Simulation summary

formula, symmetry, system, experiment, method, remark, result
Ni2PdCuIn8, P422, -, -, HSE12+SOC, -, density of states within about 0.4 eV of the Fermi level 0.310 states/eV per atom
Hf2SnV2Se10, P-3m1, -, -, r2SCAN+rVV10, -, density of states within about 0.4 eV of the Fermi level 0.334 states/eV per atom; spin polarisation near the Fermi level 71.91 %; largest spin moment on one atom 1.500 μB
NaCa3Ta2O9, P-3m1, on the lattice of NaBa3Ta2O9, -, HSE06, -, density of states within about 0.4 eV of the Fermi level 0.437 states/eV per atom
AgIn5, I4/mcm, -, -, PBEsol, doubtful, density of states within about 0.4 eV of the Fermi level 0.375 states/eV per atom
Mg2Sn5S5Se2, R3m, -2.4% biaxial strain in the (10-10) plane, -, AM05, -, density of states within about 0.4 eV of the Fermi level 0.073 states/eV per atom
VMo3Se5Te3, P3m1, -, -, HSE06, -, density of states within about 0.4 eV of the Fermi level 0.325 states/eV per atom; spin polarisation near the Fermi level 8.73 %; largest spin moment on one atom 1.847 μB
W2TiMoTe8, P3m1, -, -, SCAN+rVV10, -, density of states within about 0.4 eV of the Fermi level 0.268 states/eV per atom
InGa6N4As3, R3m, -, -, optB86b-vdW, -, density of states within about 0.4 eV of the Fermi level 0.109 states/eV per atom
V2MoSe6, P-1, C2/m order, -, r2SCAN+D3(BJ), -, density of states within about 0.4 eV of the Fermi level 0.403 states/eV per atom
Gd2Mn2O7, C2/m, -, -, PBEsol, -, density of states within about 0.4 eV of the Fermi level 0.301 states/eV per atom; spin polarisation near the Fermi level 83.68 %; largest spin moment on one atom 6.824 μB
PuGa, I4/mmm, -, -, r2SCAN, -, density of states within about 0.4 eV of the Fermi level 1.533 states/eV per atom; spin polarisation near the Fermi level 70.75 %; largest spin moment on one atom 5.175 μB
Ca5Au2, C2/c, -1.2% uniaxial strain along [010], -, PBEsol, -, "density of states within about 0.4 eV of the Fermi level 0.833 states/eV per atom; energy relative to the unstrained cell 0.406 meV/atom; uniaxial stress, positive in tension -0.305 GPa"
FeSn2, Fmmm, -, "FeSn2 (C16 (CuAl2 type), I4/mcm): ordered moment 1.64 μB (for Fe, 5 K)", BEEF-vdW, -, density of states within about 0.4 eV of the Fermi level 0.498 states/eV per atom; largest spin moment on one atom 1.740 μB
NpSn3, P4/mmm, +1% biaxial strain in the (100) plane, unstrained NpSn3 (Pm-3m): ordered moment 0.28 μB (for Np), PBEsol, -, "density of states within about 0.4 eV of the Fermi level 1.782 states/eV per atom; largest spin moment on one atom 3.679 μB; energy relative to the unstrained cell 1.474 meV/atom; mean in-plane stress, positive in tension 1.060 GPa"
Ti12HfIn3, Imm2, -, -, rMS-RPBEl, -, density of states within about 0.4 eV of the Fermi level 1.162 states/eV per atom
Chevrel-phase UMo6S8, -, -, -, PBEsol+D3(BJ)-ATM, -, density of states within about 0.4 eV of the Fermi level 0.521 states/eV per atom; spin polarisation near the Fermi level 76.96 %; largest spin moment on one atom 1.950 μB
YMn2Co2, I4/mmm, "+1% biaxial strain in the (110) plane, other dimensions held", -, r2SCAN, doubtful, "density of states within about 0.4 eV of the Fermi level 0.616 states/eV per atom; largest spin moment on one atom 3.483 μB; energy relative to the unstrained cell 2.460 meV/atom; mean in-plane stress, positive in tension 2.527 GPa"
CrMn3Te8, R-3m, -, -, rev-vdW-DF2, -, density of states within about 0.4 eV of the Fermi level 0.571 states/eV per atom; spin polarisation near the Fermi level -0.99 %; largest spin moment on one atom 2.966 μB
TaMo3Se8, P-6m2, -0.8% biaxial strain in the (0001) plane, -, LDA, -, density of states within about 0.4 eV of the Fermi level 0.208 states/eV per atom
TiIr, Pmma, -, -, LDA, -, density of states within about 0.4 eV of the Fermi level 0.832 states/eV per atom
Y4Ir7Pb6, Im-3m, +0.5% uniaxial strain along [001], -, r2SCAN, -, "density of states within about 0.4 eV of the Fermi level 0.378 states/eV per atom; energy relative to the unstrained cell 0.320 meV/atom; uniaxial stress, positive in tension 0.964 GPa"
Hf4MoGa, P4/mcc, -, -, WC, -, density of states within about 0.4 eV of the Fermi level 0.969 states/eV per atom
Ba3La6CoCu2, P-31c, -, -, HSEsol, -, density of states within about 0.4 eV of the Fermi level 1.288 states/eV per atom
Ba2ScFeO6, P4/mmm, P4/mmm order with 67% unlike pairs, -, r2SCAN, doubtful, density of states within about 0.4 eV of the Fermi level 0.345 states/eV per atom; spin polarisation near the Fermi level -29.46 %